Crystal	Symmetry	System	Functional	VBM depth below vacuum [eV]
cubic BaSrAgBi	F-43m	(110) face, film thickness 11.5 Å	PBEsol	2.90
Bi2O3	Pbcn	(010) surface, 5.2 Å film	r2SCAN+D4	5.26
Al2O3	P63/mmc	(10-10) surface, 10.5 Å film	HSE06	7.12
orthorhombic OsTe2	Pnnm	(010) face, film thickness 16.0 Å	HSEsol	5.06
rhombohedral MgLa2VO6	R-3	(11-20) face, film thickness 8.3 Å	HSE06	5.43
orthorhombic Cu2SiSe3	Cmc2_1	(100) face, film thickness 11.5 Å	HSE06	5.53
AgZn2AlSe4	I-42m	(100) surface, 8.6 Å film	HISS	6.66
monoclinic NiWO4	P2_1/c	(001) face, film thickness 10.0 Å	HSEsol	8.07